Computed values

At the mBJ level, MgCd2ZnS4 (space group P3m1) (-1% uniaxial strain along [1-100]) shows an orientationally averaged effective hole mass (harmonic average) of 0.741 m_0.
At the optB88-vdW level, monoclinic ordered AlSe₀.₆₂₅S₀.₃₇₅ (space group Pm) ((001)-plane biaxial strain: +1.6%) shows an orientationally averaged effective hole mass (harmonic average) of 0.461 m_0.
At the GFN1-xTB (tight binding) level, B3NP2 (space group Imm2) shows an orientationally averaged effective hole mass (harmonic average) of 0.318 m_0, an isotropic shear modulus μ (Hill approximation) of 169.3 GPa, a Young's modulus (Voigt–Reuss–Hill average) of 399.4 GPa, a Poisson's ratio (Hill) of 0.180 and an empirical-model Hv of 25.56 GPa.
According to PBE, delafossite CuTaN₂ (space group R3̄m) ((101̄0)-plane biaxial strain: +0.8%) has an orientationally averaged effective hole mass (harmonic average) of 0.342 m_0, a ΔE vs. the undeformed cell of 1.986 meV per atom and an average in-plane stress (σxx + σyy)/2 (tensile > 0) of 3.665 GPa.
At the r2SCAN level, triclinic ordered ZnSn₀.₅Si₀.₂₅Ge₀.₂₅N₂ (space group P1) (ε_biax = -3% in the (001) plane, all other strains zero) shows an orientationally averaged effective hole mass (harmonic average) of 0.540 m_0.
At the LDA level, orthorhombic ScPb₂NbO₆ (space group Pmm2) (-1.6% [010] uniaxial strain) shows an orientationally averaged effective hole mass (harmonic average) of 0.478 m_0, a ΔE vs. the undeformed cell of 2.317 meV per atom and an axial stress under uniaxial loading (tensile positive) of -3.448 GPa.
At the PBE level, HfZrSi2O8 (space group I-4) shows an orientationally averaged effective hole mass (harmonic average) of 1.476 m_0.
At the GLLB-SC level, trigonal Sn₂HfS₆ (space group P3̄m1) ((0001)-plane biaxial strain: -3%) shows an orientationally averaged effective hole mass (harmonic average) of 0.428 m_0.
At the LDA level, orthorhombic PbF₂ shows an orientationally averaged effective hole mass (harmonic average) of 1.661 m_0.
At the PBEsol level, zinc blende GaAs shows an orientationally averaged effective hole mass (harmonic average) of 0.065 m_0. Experimentally, GaAs (F-43m) has a hole mass of 0.5 m_e (averaged).
According to revPBE+D3(BJ), monoclinic SnSi₂O₆ (space group C2) has an orientationally averaged effective hole mass (harmonic average) of 2.808 m_0.
At the PBEsol level, hexagonal Ge₃Hf₃N₈ (space group P6̄) (ε_biax = -3% in the (0001) plane, all other strains zero) shows an orientationally averaged effective hole mass (harmonic average) of 1.236 m_0.
According to PBE, orthorhombic ordered BaZr₀.₅Ti₀.₅O₃ (space group Pmm2) (remark: doubtful) has an orientationally averaged effective hole mass (harmonic average) of 1.375 m_0.
At the PBEsol level, CaO2 (space group I4/mmm) (on the lattice of SrO2) (remark: doubtful) shows an orientationally averaged effective hole mass (harmonic average) of 1.959 m_0.
According to LDA, hexagonal GaB₅N₆ (space group P6̄2m) has an orientationally averaged effective hole mass (harmonic average) of 0.885 m_0.
At the r2SCAN+D3(BJ) level, P-AuBr ((001)-plane biaxial strain: -2.4%) shows an orientationally averaged effective hole mass (harmonic average) of 0.534 m_0, a ΔE vs. the undeformed cell of 3.584 meV per atom and an average in-plane stress (σxx + σyy)/2 (tensile > 0) of -0.923 GPa.
At the r2SCAN level, rock salt AgCl (space group Fm3̄m) (1 GPa) shows an orientationally averaged effective hole mass (harmonic average) of 0.694 m_0 and a melting temperature of 605.2 K. Experiment gives AgCl (face centered cubic, Fm-3m) at ambient pressure a melting point of 455 °C, or 728 K.
According to LDA, tetragonal ZnSnO₂ (space group P4mm) has an orientationally averaged effective hole mass (harmonic average) of 1.095 m_0.
According to PBEsol, a two-dimensional crystal of ZrSSe (biaxial in-plane strain ε = +2%) has an orientationally averaged effective hole mass (harmonic average) of 0.202 m_0, a ΔE vs. the undeformed cell of 7.474 meV per atom and a mean in-plane 2D stress (positive = tensile) of 1.623 N/m.
According to LDA, hexagonal TiSiC₂ (space group P6₃mc) ((0001)-plane biaxial strain: +3%) has an orientationally averaged effective hole mass (harmonic average) of 0.865 m_0.
At the PBE level, MgZnSiGeO6 (space group R3) (+1% uniaxial strain along [0001]) (remark: doubtful) shows an orientationally averaged effective hole mass (harmonic average) of 2.946 m_0.
At the rSCAN level, monoclinic ordered In₀.₄Ga₀.₂Al₀.₄Sb (space group Cm) (ε_biax = -4.5% in the (001) plane, all other strains zero) shows an orientationally averaged effective hole mass (harmonic average) of 0.154 m_0, a ΔE vs. the undeformed cell of 52.32 meV per atom and an average in-plane stress (σxx + σyy)/2 (tensile > 0) of -6.469 GPa.
According to rev-vdW-DF2, trigonal ordered In₀.₅Sc₀.₅N (space group P3m1) (remark: doubtful) has an orientationally averaged effective hole mass (harmonic average) of 0.538 m_0.
According to PBEsol, rhombohedral Al₂O₃ (space group R3m) has an orientationally averaged effective hole mass (harmonic average) of 0.766 m_0.
At the LDA level, Zn2Cd4SeTe5 (space group Pmm2) (+0.8% biaxial strain in the (010) plane) shows an orientationally averaged effective hole mass (harmonic average) of 0.119 m_0.
At the GFN1-xTB (tight binding) level, cubic TiO₂ (space group Fd3̄m) ((001)-plane biaxial strain: -1.2%) (remark: doubtful) shows an orientationally averaged effective hole mass (harmonic average) of 2.254 m_0. Measurements on unstrained TiO2 (anatase, I41/amd) find a hole mass of 0.8 m_e.
At the RPBE level, a two-dimensional crystal of As₂SeS₂ shows an orientationally averaged effective hole mass (harmonic average) of 0.899 m_0.
According to PBEsol, orthorhombic CaPbZr₂O₆ (space group Amm2) (8 GPa) has an orientationally averaged effective hole mass (harmonic average) of 0.531 m_0.
According to rev-vdW-DF2, GaAl2BN4 (space group P3m1) has an orientationally averaged effective hole mass (harmonic average) of 0.515 m_0.
At the GFN1-xTB (tight binding) level, SnGeSi4N8 (space group Pm) (+2.4% uniaxial strain along [100]) shows an orientationally averaged effective hole mass (harmonic average) of 2.303 m_0, a ΔE vs. the undeformed cell of 3.834 meV per atom and an axial stress under uniaxial loading (tensile positive) of 4.356 GPa.
According to PBEsol, orthorhombic Al₃PAsSb (space group Imm2) has an orientationally averaged effective hole mass (harmonic average) of 0.242 m_0, an isotropic shear modulus μ (Hill approximation) of 36.59 GPa, a Young's modulus (Voigt–Reuss–Hill average) of 93.30 GPa, a Poisson's ratio (Hill) of 0.275 and an empirical-model Hv of 5.525 GPa.
At the PBE+D3 level, rhombohedral ordered ZnS₀.₈Se₀.₂ (space group R3m) shows an orientationally averaged effective hole mass (harmonic average) of 0.385 m_0.